First-principles data

Task: estimate the PET-MAD-S 1.6 (machine-learned potential) result for rhombohedral ordered In0.4Ga0.2Al0.4As (space group R3m) (remark: without LO-TO splitting).
Answer: highest phonon wavenumber at q = 0 (without LO–TO splitting) 375 cm⁻¹

Task: estimate the r2SCAN result for orthorhombic ordered Mg0.5Zn0.5Se0.5Te0.5 (space group Pmm2) (remark: without LO-TO splitting).
Answer: highest phonon wavenumber at q = 0 (without LO–TO splitting) 287 cm⁻¹

Task: estimate the CHGNet 0.3.0 (machine-learned potential) result for orthorhombic ordered Sn0.125Si0.375Ge0.5 (space group Amm2) (-1% biaxial strain in the (001) plane) (remark: without LO-TO splitting).
Answer: highest phonon wavenumber at q = 0 (without LO–TO splitting) 267 cm⁻¹

Q: What does PBE give for rock-salt hafnium carbide (space group Fm-3m) (-2.4% biaxial strain in the (001) plane) (remark: without LO-TO splitting)?
A: The highest phonon wavenumber at q = 0 (without LO–TO splitting) is 498 cm⁻¹.